DFT results

When a full inhibitor layer of CF3COOH (bound by CF3COOH + OH* → C2O2F3* + H2O) on methylated amorphous SiO2 (a model of SiOCH), with 2.8 Si-CH3 and 1.4 OH per nm² (1.45 nm² cell, 0.7 molecules per nm²) is calculated with r2SCAN+rVV10 (remark: another form might fill its gaps; one patch of a glass that a learned potential made; the slab may have a lower form; this layer may not form), the energy of the highest occupied electronic state of the slab with respect to the vacuum level is -7.91 eV and the lowest unoccupied level of the slab relative to vacuum is -2.34 eV.

We ran CCSD(T)//ωB97X-D3(BJ) on the YBr2⁺ + Br + 2e⁻ channel in electron ionization of gaseous YBr3 (remark: not checked against measurements) and found that its thermochemical onset at 0 K is 11.25 eV.

When the aqueous conversion of [Hf(C2O4)(H2O)6]²⁺ (square antiprismatic, singlet, ligand bound by 2 carboxyl O) to [Hf(C2O4)(H2O)5]²⁺ (capped trigonal prismatic, singlet, ligand bound by 2 carboxyl O) (balanced by liquid water; ligand, in any protonation state: oxalate) is calculated with LC-ωPBE-D3(BJ)/SMD//B3LYP-D4 with no outer waters (remark: not checked against measurements), the change in standard Gibbs free energy at 25 °C is 6.2 kJ mol⁻¹.

We ran ωB97X-D3(BJ) on the transition state of the gas-phase reaction HCl + Si(OCH3)(OSiH3)3 → Si(OH)(OSiH3)3 + CH3Cl (singlet path; second reactant: a molecular model of a methoxy group; surface modeled: silica) and found that its r(H–Cl) for the bond being broken is 1.93 angstrom, its breaking-bond H-Cl MBO is 0.19, its r(C–O) for the bond being broken is 2.15 angstrom, its breaking-bond C-O MBO is 0.28, its r(H–O) for the bond being formed is 1.00 angstrom and its Mayer bond order of the incipient H···O bond is 0.81.

We ran r2SCAN + T-matrix and Boltzmann transport on S on O's site in ZnInGaO4 [R3m] (ordered model, (1 Ga + 3 Zn)-coordinated O site, neutral, 1e20 defects/cm³, averaged over directions) (remark: this method missed its lab check; the real, disordered material conducts heat much less well) and found that its phonon thermal conductivity k_ph at 300 K for a Casimir length of 20 nm is 5.20 W/(m·K), its phonon thermal conductivity k_ph at 300 K for a Casimir length of 100 nm is 8.87 W/(m·K) and its phonon thermal conductivity k_ph at 300 K for a Casimir length of 1000 nm is 15.0 W/(m·K).

We ran r2SCAN meta-GGA on the 18 Ga atoms in amorphous mixed oxide of indium, gallium and zinc in the atomic proportions 1:1:2 (defect-free, quenched sample 4) (remark: not checked against measurements; a learned potential made the glass) and found that its site-to-site standard deviation of the initial-state gallium 1s core-level shift is 0.31 eV, its most negative Ga 1s core-level binding-energy shift from the average (initial-state approximation) is -0.47 eV and its ΔBE_max(Ga 1s) (initial-state approximation, referenced to the site average) is 0.58 eV.

When S at the asymmetric 60° grain boundary (-9 3 4)/(-5 -1 20) in C11b MoSi2 (lowest arrangement found, 3.32 solute atoms per nm²) is calculated with r2SCAN + Landauer transport (remark: this method missed its lab check on pure metals' clean boundaries; the solute changed the boundary's structure; a lower structure may exist; sensitive to the cell, as the crystal has few channels), the RA_doped − RA_clean is 18.2 fΩ m², the resistance–area product (RA) is 39.2 fΩ m², the mean electron reflection probability for incidence from the (-9 3 4) grain is 81.9 %, the mean electron reflection probability for incidence from the (-5 -1 20) grain is 84.6 % and the Landauer G/A is 0.02122 ×10¹⁵ S/m².

When the gas-phase dissociative electron attachment e⁻ + MoSCl2 → MoCl2 + S⁻ is calculated with r2SCAN-D4//ωB97X-D3(BJ) (remark: not checked against measurements), the thermochemical onset at 0 K is 2.65 eV.

When the gas-phase silylation Rh(CH2CHCHCH2)Cp + SiH4 → Rh(CH2CHCHCH2)(SiH3) + CpH is calculated with PW6B95-D3(BJ)//ωB97X-D3(BJ) (remark: not checked against measurements), the reaction enthalpy ΔH_r (298 K) is 188.1 kJ mol⁻¹.

We ran HISS on missing O atom near the interface of amorphous HfO2 with amorphous InGa3Zn2O8 (2.5 Å into the amorphous InGa3Zn2O8 from interface 1, at a site bonded to 2 Ga + 1 In, Fermi level at the VBM of amorphous InGa3Zn2O8, against O2 molecules) (remark: one site in one model; not converged with the cell's size; not checked against measurements) and found that its formation energy of the defect with charge q = +1 is 0.59 eV.

We ran r2SCAN+rVV10 on the band of the wag of CH2 bonded to C and N (2 modes per cell) at the reacting site after the step Hf(NEtMe)4 → Hf(NEtMe)3* + NEtMe* on bare (0001) surface of β-Si3N4 (1.5 nm² cell) (remark: not checked against measurements; the product may have lower forms) and found that its out-of-plane IR intensity per cell is 4.7 km/mol.

We ran transition-state theory on r2SCAN+rVV10 on the reaction O-H* + MoF6 → O-MoF5* + HF at a full inhibitor layer of butylphosphonic acid (bound by BuPO3H2 + OH* → PC4H10O3* + H2O; 5.4 per nm²) on a-Al2O3 (7.2 OH/nm²) (1.11 nm² cell, gas at 10 Pa) (remark: not checked against measurements; from a constrained structure, not a true saddle; one patch of a glass that a learned potential made; the reference layer relaxed to a lower form; the slab has a lower form; with estimated vibrations) and found that its log10 of the frequency factor for reaction of the adsorbed molecule in s⁻¹ at 400 °C is 10.3 and its log10 of the rate constant from the adsorbed state in s⁻¹ at 400 °C is -25.7.